When Cu2HgSnTe3Se (Cm) is calculated with r²SCAN+rVV10, the G-modulus is 20 GPa and the Young's modulus of elasticity is 54 GPa.